DFT results

Sr3WO6 (space group R-3) was studied in r2SCAN+rVV10, where its bulk modulus equals 113 GPa.